Computed values

1. YOF (0001) [R-3m] covered by GeTe (111) [Fm-3m]: r2SCAN+rVV10 with HSE06 band edges band offset VBM(film) − VBM(substrate) 3.18 eV, band offset CBM(film) − CBM(substrate) -3.20 eV